Calculated properties

Ru (space group P6_3/mmc), free-standing (10-10) nanofilm (thickness 0.7 nm), 6 atomic layers, both faces Ru-terminated and cut 0.78 Å above the next layer, with 8.7 O atoms/nm² adsorbed in an ordered layer on the top face by RPBE on rescaled r²SCAN geometries (remark: functionals differ widely on its moments) => largest local magnetic moment on any atom 0.29 μ_B, minimum local magnetic moment (negative if antiparallel to the largest) 0.00 μ_B, net magnetic moment per 7-atom cell (sum of atomic moments) 0.43 μ_B